{"formula": "Fe (110) contact on KDyS2 (10-14)", "xc": "r2SCAN+rVV10 with HSE06 band edges", "remark": "this method failed a lab check: a barrier's change between two metals on one substrate; 4f levels left out", "Schottky barrier to the conduction band [eV]": 0.64, "Schottky barrier to the valence band [eV]": 2.52}
{"formula": "Al/Si junction, Al(001) on Si(001), with substitutional Sb on the Si site at the interface", "case": "1.69 x 10^14 cm^-2", "xc": "HSE06", "remark": "a lone dopant may differ; an idealized interface; the same calculation in r2SCAN failed its lab check", "electron Schottky barrier height [eV]": 0.68, "SBH for holes [eV]": 0.47}
{"formula": "P_Si substitutional impurity at the TiSi(111)∥Si(001) interface", "case": "1.12 x 10^14 cm^-2", "xc": "r²SCAN", "remark": "an idealized interface; this method failed its lab check", "electron Schottky barrier height [eV]": 0.37, "SBH for holes [eV]": 0.41}
{"formula": "Cu/InAs (100) stack", "experimental value": "Cu on InAs: Schottky barrier for holes = 0.38 eV ((110) face, 80 K, p-type, atomically clean or etched surface)", "xc": "r2SCAN with HSE06 band edges", "remark": "this method failed a lab check: a barrier's change between two contacts on one III–V crystal; this method failed a lab check: a barrier's change between two nitrides or other such compounds on Si or Ge", "Schottky barrier to the conduction band [eV]": -0.33, "Schottky barrier to the valence band [eV]": 0.58}
{"formula": "WIr/GaN (000-1) stack", "xc": "r2SCAN with HSE06 band edges", "remark": "this method failed its lab check", "Schottky barrier to the conduction band [eV]": 1.48, "Schottky barrier to the valence band [eV]": 1.68}
{"formula": "Zr3Cu4Si2 on InGaAs2(110)", "xc": "r2SCAN with HSE06 band edges", "remark": "this method failed its lab check", "Schottky barrier to the conduction band [eV]": -0.29, "Schottky barrier to the valence band [eV]": 0.80}
{"formula": "Ni4B3 on H-terminated diamond(001)", "xc": "r2SCAN with HSE06 band edges", "remark": "this method failed its lab check", "Schottky barrier to the conduction band [eV]": 4.94, "Schottky barrier to the valence band [eV]": 0.36}
{"formula": "I4/mmm Pt2Si(100) on I4/mmm Sr2TiO4(001)", "xc": "r2SCAN+rVV10 with HSE06 band edges", "remark": "this method failed a lab check: a barrier's change between two metals on one substrate", "Schottky barrier to the conduction band [eV]": 0.91, "Schottky barrier to the valence band [eV]": 2.63}
{"formula": "Fm-3m TiN(100) on Fd-3m ZnGa2O4(100)", "xc": "r2SCAN+rVV10 with HSE06 band edges", "remark": "this method failed a lab check: a barrier's change between two metals on one substrate", "Schottky barrier to the conduction band [eV]": 0.25, "Schottky barrier to the valence band [eV]": 4.17}
{"formula": "Pd2Si (10-10) contact on LuN (100)", "xc": "r2SCAN+rVV10 with HSE06 band edges", "remark": "this method failed a lab check: a barrier's change between two metals on one substrate", "Schottky barrier to the conduction band [eV]": -0.14, "Schottky barrier to the valence band [eV]": 1.21}
{"formula": "NbSe2/ML SnS junction", "xc": "r2SCAN+rVV10 with HSE06 band edges", "remark": "this method failed a lab check: a barrier's change between two contacts, against spectra", "Schottky barrier to the conduction band [eV]": 1.87, "Schottky barrier to the valence band [eV]": 0.268}
{"formula": "IrTe2/ML PtSe2 junction", "xc": "r2SCAN+rVV10 with HSE06 band edges", "remark": "this method failed a lab check: a barrier's change between two contacts, against spectra", "Schottky barrier to the conduction band [eV]": 0.792, "Schottky barrier to the valence band [eV]": 0.95}
{"formula": "film of CuAu (101) on ZnO (10−10) (wurtzite structure)", "xc": "r2SCAN+rVV10 with HSE06 band edges", "Schottky barrier to the conduction band [eV]": 0.52}
{"formula": "SrSi on N-terminated diamond(001)", "xc": "r2SCAN with HSE06 band edges", "remark": "this method failed its lab check", "Schottky barrier to the conduction band [eV]": 3.38, "Schottky barrier to the valence band [eV]": 1.92}
{"formula": "RhPb/6H-SiC (000-1) stack", "xc": "r2SCAN with HSE06 band edges", "remark": "this method failed its lab check", "Schottky barrier to the conduction band [eV]": 0.91, "Schottky barrier to the valence band [eV]": 2.00}
{"formula": "CaSi on Si(001), with segregated Zn", "xc": "r2SCAN with HSE06 band edges", "remark": "this method failed its lab check", "Schottky barrier to the conduction band [eV]": 0.54, "Schottky barrier to the valence band [eV]": 0.58}
{"formula": "CrP2/Si (110) stack", "xc": "r2SCAN with HSE06 band edges", "remark": "this method failed its lab check", "Schottky barrier to the conduction band [eV]": 0.43, "Schottky barrier to the valence band [eV]": 0.69}
{"formula": "NiB (010) contact on cubic CdSe (110)", "xc": "r2SCAN+rVV10 with HSE06 band edges", "remark": "this method failed a lab check: a barrier's change between two metals on one substrate", "Schottky barrier to the conduction band [eV]": 0.33, "Schottky barrier to the valence band [eV]": 1.06}
{"formula": "HfIr3 on InAlP2(001)", "xc": "r2SCAN with HSE06 band edges", "remark": "this method failed its lab check", "Schottky barrier to the conduction band [eV]": 0.82, "Schottky barrier to the valence band [eV]": 1.41}
{"formula": "Ca2In/GaN (000-1) stack", "xc": "r2SCAN with HSE06 band edges", "remark": "this method failed its lab check", "Schottky barrier to the conduction band [eV]": 0.92, "Schottky barrier to the valence band [eV]": 2.23}
{"formula": "amorphous P2Ti2O9 on a GaN substrate", "xc": "r2SCAN with hybrid band edges", "remark": "a learned potential made the glass; this method failed a lab check: barrier for electrons", "conduction band offset ΔEc (positive if lower in GaN) [eV]": 1.447}
{"formula": "HfN/Si (100) stack", "xc": "r2SCAN with HSE06 band edges", "remark": "this method failed its lab check", "Schottky barrier to the conduction band [eV]": 0.32, "Schottky barrier to the valence band [eV]": 0.80}
{"formula": "Cu(111) on AlN(11−20) (wurtzite structure)", "xc": "r2SCAN+rVV10 with HSE06 band edges", "Schottky barrier to the conduction band [eV]": 2.99}
{"formula": "WC (10-10) contact on SmSF (001)", "xc": "r2SCAN+rVV10 with HSE06 band edges", "remark": "this method failed a lab check: a barrier's change between two metals on one substrate; 4f levels left out", "Schottky barrier to the conduction band [eV]": -0.09, "Schottky barrier to the valence band [eV]": 2.12}